Formula; Space group; Method; Average first-shell bond length around the Ge site [Å]
monoclinic Ca2Ge3; C2/m, monoclinic; DFT-r2SCAN; 2.506